Computed values

| formula | symmetry | system | method | remark | result |
|---|---|---|---|---|---|
| Mg4AlInB12 | Immm | - | LDA | doubtful: it includes the strain energy of another functional's geometry | enthalpy of formation -0.04 eV/atom |
| trigonal Cd5 Hg1 S6 | P3m1 | P$_{S}$ (site 1 of 6), site fraction 1/18 | PBEsol | - | lattice constant a 4.121 angstrom; cell parameter along the c axis 20.25 angstrom; doped-site bond distance d$_{avg}$, averaged over the 4 nearest neighbours 2.486 angstrom; change in average atomic volume 0.004 % |
| orthorhombic Ge4 Nb1 Ti1 | F222 | - | PBEsol | - | volume per atom 15.7 Å3/atom |
| Sn2SSe3 | P-3m1 | Nb substituting for Sn (next to 6 Se), 25% Nb | LDA | - | calculated HOMO-LUMO gap 0.000 eV |
| GeSi2C2Sn | I-4m2 | (100) surface, 7.0 Å film | PBE | - | mean nearest-neighbor separation 2.025 angstrom; separation of the film's two opposite outermost atomic planes 5.577 angstrom; shortest interatomic distance 1.812 angstrom |
| monoclinic Ge3 O8 Sn1 | P2/m | - | HSE06+D3(BJ)-ATM | - | calculated band gap 2.68 eV |
| triclinic Al1 Ca1 Ga3 O7 | P1 | - | MACE-MPA-0+D3(BJ) (machine-learned potential) | - | volume per atom 13.4 Å3/atom |
| monoclinic Hf2 Si8 Ti1 V1 | Cm | - | PET-MAD-S 1.6 (machine-learned potential) | - | polycrystalline shear modulus in the Voigt-Reuss-Hill approximation 93.23 GPa; VRH-averaged elastic modulus E 227.6 GPa |